a Si dangling bond (backed by two Si and one O) near the interface of SiO2 on Si0.75Ge0.25(001) strained to Si, 0.7 Å into the Si0.75Ge0.25 from interface 2, total charge +1, reaction: Si-H → bare Si + H in a nearby bond | r²SCAN (remark: one path at one site in one model; the same calculation in HSE06 missed its lab check) | backward barrier 0.71 eV
amorphous In-Ga-Zn oxide (In:Ga:Zn = 2:2:1), O atom (bonded to 2 In and 1 Ga; 3.69 Å from the defect) at interstitial H (charge -1; as a hydroxyl; nearest metals Ga at 2.4 Å, Zn at 2.6 Å, Zn at 2.6 Å, In at 2.8 Å and Ga at 2.9 Å) | r²SCAN (remark: such values missed their lab check; a learned potential made the glass; it may ionize in a larger cell; metals trap two of the electrons, and in HSE06 such forms are almost never as stable as charge +1) | ¹⁷O quadrupole coupling C_Q (eQV_zz/h) -3.36 MHz | quadrupolar asymmetry 0.71
amorphous Si3N4, surface groups: 4.3 NH2/nm² + 4.3 NH/nm², reaction N-H* + RuCp2 → N-Ru(C5H5)* + CpH (RuCp2 = bis(cyclopentadienyl)ruthenium) at a full inhibitor layer of acetic acid (bound by AcOH + NH2* → C2H3O2* + NH3; 4.3 per nm²), less one molecule per cell,, 1.16 nm² periodic slab model | ωB97M-V//r2SCAN+rVV10 (remark: not checked against measurements; its edge-sharing tetrahedra may be unusually reactive; one patch of a glass that a learned potential made; the slab has a lower form) | energy of the transition state with respect to the separated reactants 2.75 eV | barrier height measured from the adsorbed state 3.73 eV | TS energy on the inhibited surface relative to that on the uninhibited surface, each at its best site 0.62 eV | reaction energy from the separated reactants to the adsorbed products 1.85 eV | ΔE, separated reactants → separated products 2.45 eV
acetylacetone (enol) adsorbed on GaN(0001), with NH2 on three in four of the top Ga atoms and NH3 on the rest, coverage 0.95 per nm², intact | r2SCAN+rVV10 (remark: the slab has an unscreened polarization field) | d_min(O_ads···H_surf), nonbonded 2.57 Å